At the PET-OMat-S (machine-learned potential) level, Cs4Sb3As3 (Cm) shows a volume per atom of 46.8 Å3/atom.
According to DFT (LDA), ordered In₀.₅Ga₀.₅Se (P3m1) has a volume per atom of 25.4 Å3/atom.
At the DFT-PBEsol level, hafnium tantalum germanide (HfTa₂Ge₆) (C222) shows a volume per atom of 16.2 Å3/atom.
At the DFT-PBEsol level, alpha-CsHF2 (I4/mcm) shows a volume per atom of 17.9 Å3/atom.